compound  theory  remark  result
TiN (100) [Fm-3m] covered by YB6 (111) [Pm-3m]  r²SCAN+rVV10  -  work of separation W_sep 1.26 J/m2; shortest film–substrate distance 1.56 Å; contact potential across the interface 1.17 eV
Pnma SrZrO3(010) on Fm-3m GeTe(100)  r²SCAN+rVV10  -  work of separation W_sep 0.915 J/m2; shortest film–substrate distance 1.94 Å; interfacial dipole -1.23 eV
P41212 TeO2(101) on I41/amd HfSiO4(110)  r²SCAN+rVV10  -  work of separation W_sep 0.794 J/m2; shortest film–substrate distance 2.09 Å; interfacial dipole -0.965 eV
TaVO5 (010) [Pnma] covered by NiAl (111) [Pm-3m]  r²SCAN+rVV10  this method failed a lab check: work of separation  work of separation W_sep 1.62 J/m2
La2Hf2O7 (110) [Fd-3m] covered by MoSi2 (101) [I4/mmm]  r²SCAN+rVV10  this method failed a lab check: work of separation  work of separation W_sep 0.876 J/m2
Pd (111)/Mg2SiO4 (100) interface  r²SCAN+rVV10  this method failed a lab check: a work of adhesion's change between two substrates  work of separation W_sep 1.10 J/m2; effective work of adhesion min(W_sep, 2γ_metal) 1.10 J/m2; contact angle θ 115 degrees
MgPdF6 (0001) [R-3] covered by In4Sn3O12 (001) [P-1]  r²SCAN+rVV10  -  work of separation W_sep 1.08 J/m2; shortest film–substrate distance 1.91 Å; interfacial dipole -2.77 eV
P-4m2 Si3Ge(112) [diamond structure (110)] on Cc Cu2SnS3(010)  r²SCAN+rVV10  -  work of separation W_sep 2.24 J/m2; shortest film–substrate distance 2.23 Å; interfacial dipole -0.190 eV
AlGaN2 (100) [Pmc21] [wurtzite (11-20)] covered by Pd7Se4 (100) [P21212]  r²SCAN+rVV10  this method failed a lab check: work of separation  work of separation W_sep 1.81 J/m2
P-3m1 Sb2Te(0001) on P-6m2 WC(10-11)  r²SCAN+rVV10  -  work of separation W_sep 1.93 J/m2; shortest film–substrate distance 2.64 Å; contact potential across the interface 0.235 eV
BaS (100) [Fm-3m] covered by Ni3P (110) [I-4]  r²SCAN+rVV10  this method failed a lab check: work of separation  work of separation W_sep 0.953 J/m2
F-43m CdSe(111)A on P63/mmc WS2(0001)  r²SCAN+rVV10  -  work of separation W_sep 0.344 J/m2; shortest film–substrate distance 3.23 Å; interfacial dipole 0.272 eV
LaAsTe (100) [Pnma] covered by Rh2P (110) [Fm-3m]  r²SCAN+rVV10  this method failed a lab check: work of separation  work of separation W_sep 1.65 J/m2
Ge (111) [Fd-3m] covered by La2O2Te (101) [I4/mmm]  r²SCAN+rVV10  -  work of separation W_sep 0.551 J/m2; shortest film–substrate distance 3.26 Å; interfacial dipole -1.88 eV
Cu3VSe4 (110) [P-43m] covered by CdZnTe2 (100) [P-4m2] [zincblende (110)]  r²SCAN+rVV10  -  work of separation W_sep 0.506 J/m2; shortest film–substrate distance 2.47 Å; interfacial dipole -0.586 eV
Gd3BiO3 (100) [C2/m] covered by SnF4 (001) [I4/mmm]  r²SCAN+rVV10  -  work of separation W_sep 2.07 J/m2; shortest film–substrate distance 2.12 Å; interfacial dipole 3.68 eV